Simulation summary

revPBE+D3(BJ) predicts that SrSn₂As₂ (space group R3̄m, rhombohedral) (biaxially strained by -0.8% in the (0001) plane) (remark: without LO-TO splitting) has a highest optical phonon frequency at Γ of 200 cm-1.

DFT (PBEsol) predicts that Ag₃Ni₃Sn₂ (space group Pm, monoclinic) has a mean atomic volume of 15.3 Å^3/atom.

DFT (PBEsol) gives RbSnF₃ (space group Pm3̄m, cubic) a mh* (harmonic average over directions) of 0.209 m₀, a Hill-averaged shear modulus GH of 15.28 GPa, a Young's modulus (Voigt–Reuss–Hill average) of 41.20 GPa, an elastic constant C11 of 89.52 GPa and an elastic constant C12 of 22.92 GPa.

DFT (r2SCAN) predicts that LiHgCl₃ (space group Pm3̄m, cubic) (remark: doubtful: the gap is so narrow that the bands may be crossed or inverted) has a calculated minimum direct band gap of 1.686 eV.

DFT (PBE) predicts that a sheet of PtSe₂ (biaxially strained in plane by +4.8%) has an ionization potential of 5.58 eV.

DFT (PBEsol) gives Cs2HgGeCl6 (space group Amm2) a lowest ω_opt(Γ) (< 0 if imaginary) of 33.70 cm-1.

rVV10 gives AlB₅P₆ (space group P6̄2m, hexagonal) a calculated minimum direct band gap of 0.685 eV.

DFT (PBE) predicts that KAuO₂ (space group Cmcm, orthorhombic) ([001] axis strained uniaxially by +2%) has a longitudinal stress in uniaxial tension (+) or compression (−) of 3.158 GPa.

PET-OMat-S+D3(BJ) (machine-learned potential) gives ordered AlAs₀.₂₅Sb₀.₇₅ (space group R3m, rhombohedral) (biaxially strained by +3% in the (0001) plane) an energy relative to the unstrained structure of 17.80 meV atom⁻¹ and a mean biaxial stress (tension positive) of 3.291 GPa.

DFT (PBE) predicts that IrCo2Al (space group P4/mmm) (remark: doubtful) has a magnetic moment per atom of 0.14 μ_B/atom.

SevenNet-l3i5 (machine-learned potential) gives Pb₂SnNbO₆ (space group P4/mmm, tetragonal) a mean atomic volume of 14.1 Å^3/atom.

DFT (LDA) predicts that PdNiGe2 (space group P21/m) (+1.5% biaxial strain in the (001) plane) has a mean atomic volume of 14.3 Å^3/atom.

DFT (PBE) predicts that Ba₂Co₂Pd₃Al₄ (space group Cmce, orthorhombic) has a formation energy of -0.48 eV per atom.

GFN1-xTB (tight binding) gives GeSi3 (space group Fmm2) (-1% uniaxial strain along [001]) a lowest ω_opt(Γ) (< 0 if imaginary) of 100.8 cm-1.

GFN1-xTB (tight binding) predicts that Ga₆AlAs₆Sb (space group Cm, monoclinic) (biaxially strained by +1.6% in the (001) plane) has an energy relative to the unstrained structure of 3.522 meV atom⁻¹ and a mean biaxial stress (tension positive) of 1.417 GPa.

GFN1-xTB (tight binding) predicts that ZrPtSe₄ (space group P3̄m1, trigonal) (remark: doubtful: it relaxed to a cell whose proportions differ from the given one's by over 8%) has a mean atomic volume of 21.1 Å^3/atom.